DFT results

Crystal & Space group & System & Method & Cell volume per atom [Å^3/atom] \\
\hline
BiInSe$_2$ & R3m & R3m order with 40% unlike pairs & PET-OMAD-S (machine-learned potential) & 27.9 \\